Simulation summary

Compound & Case & Theory & Remark & Activation barrier (from the adsorbed state) [eV] & Transition-state energy (relative to the separated reactants) [eV] & Reverse barrier (from the adsorbed products) [eV] & Overall barrier (largest rise from any state to a later one, desorption included) [eV] \\
\hline
H-terminated Si(110) & reaction SiH3CH3(g) + H* → SiH2CH3* + H2(g) (exchange with a surface group; the molecule's Si atom gives one of its own H atoms to the leaving group, and takes the surface's) at a surface Si atom, 1.25 nm² supercell & r2SCAN+rVV10 & not checked against measurements; a lower path may exist & 2.54 & 2.34 & 2.42 & 2.54 \\